Simulation summary

transition-state theory on r²SCAN+rVV10 run on Si(110), with one H on each top Si atom, etch step (*Si)(*SiH)2SiH + HCl(g) → (*SiH)2SiHCl + *SiH (HCl breaking the Si-Si back bond), 1.25 nm² cell (remark: this method missed its lab check on barriers) finished: log10 of the rate of crossing the barrier in s⁻¹ (from the gas at 1 Torr, per free site, 25 °C) = -30.7, log10 of the rate of crossing the barrier in s⁻¹ (from the gas at 1 Torr, per free site, 250 °C) = -16.2, log10 of the rate of crossing the barrier in s⁻¹ (from the gas at 1 Torr, per free site, 600 °C) = -8.3, log10 of the rate constant of crossing the barrier in s⁻¹ (from the adsorbed state, 25 °C) = -24.0
transition-state theory on HSE06-D3(BJ)//r²SCAN+rVV10 run on α-cristobalite SiO2(101) with 4.9 single silanols per nm², etch step (*CH2)(*O)2SiF + H2O(g) → (*O)2SiF(OH) + *CH3 (H2O breaking the Si-C back bond; CH2 in place of one of the site's O neighbours), 1.63 nm² cell (remark: r2SCAN+rVV10 missed its lab check on barriers) finished: log10 of the rate of crossing the barrier in s⁻¹ (from the gas at 1 Torr, per free site, 25 °C) = -30.7, log10 of the rate of crossing the barrier in s⁻¹ (from the gas at 1 Torr, per free site, 250 °C) = -16.7, log10 of the rate of crossing the barrier in s⁻¹ (from the gas at 1 Torr, per free site, 600 °C) = -9.2, log10 of the rate constant of crossing the barrier in s⁻¹ (from the adsorbed state, 25 °C) = -28.7, log10 of the rate constant of crossing the barrier in s⁻¹ (from the adsorbed state, 250 °C) = -11.1, log10 of the rate constant of crossing the barrier in s⁻¹ (from the adsorbed state, 600 °C) = -1.8